Simulation summary

Ga2PAs [P1], neutral As interstitial, 32-atom cell, from the pure elements by r2SCAN+D4 => defect formation energy 4.09 eV
PbCd₂Te₃ (lead cadmium telluride) [Pmn2₁], neutral Cd antisite on the Te site (next to 1 Cd and 3 Pb), 24-atom supercell, referenced to the pure elements by DFT (r2SCAN) => defect formation energy 1.98 eV
CdHgSTe [R3m], neutral Te vacancy (next to 3 Cd and 1 Hg), 32-atom cell, from the pure elements by PET-OMAD-S (machine-learned potential) => defect formation energy 1.29 eV
CsCaSbCl₆ [P312], neutral O at an interstitial site, 27-atom supercell, referenced to the pure elements by MACE-MPA-0 (machine-learned potential) => defect formation energy 0.34 eV
Ba2Sr2Pd [P4/mmm], neutral Ar interstitial, 30-atom cell, from the pure elements by hybrid DFT (HSE06) (remark: doubtful: it includes the strain energy of another functional's geometry) => defect formation energy 1.40 eV
Cs₂HfBrI₅ [I4mm], neutral I antisite on the Hf site, 36-atom supercell, referenced to the pure elements by PET-OMat-S (machine-learned potential) => defect formation energy 6.36 eV
ScHfPt [Pnma], neutral Sc-on-Pt antisite, 24-atom cell, from the pure elements by hybrid DFT (HSE06) (remark: doubtful: it includes the strain energy of another functional's geometry) => defect formation energy 5.70 eV
Mg₂Ti₃AlS₈ (magnesium titanium aluminum sulfide) [R-3m], neutral Mg antisite on the Ti site, 28-atom supercell, referenced to the pure elements by r2SCAN+D3(BJ) (remark: doubtful: it includes the strain energy of another functional's geometry) => defect formation energy 0.07 eV
HfZn₈ intermetallic [I4/mmm], neutral missing Zn atom (next to 2 Hf and 10 Zn), in the hafnium-rich limit, using a cell of 27 atoms by SOGGA (remark: doubtful: it includes the strain energy of another functional's geometry) => defect formation energy 0.95 eV
Sn₂GeSi [Cm], neutral O at an interstitial site, 24-atom supercell, referenced to the pure elements by hybrid DFT (HSE06) (remark: doubtful: it includes the strain energy of another functional's geometry) => defect formation energy -2.05 eV
Mg₃Cd₅S₆Se₂ [Cm], neutral missing S atom (site 6 of 6), 32-atom supercell, referenced to the pure elements by DFT (r2SCAN) => defect formation energy 3.73 eV
Ca₂HgBr₆ (calcium mercury bromide) [C2/m], neutral missing Ca atom, 27-atom supercell, referenced to the pure elements by r2SCAN+D3(BJ) => defect formation energy 8.70 eV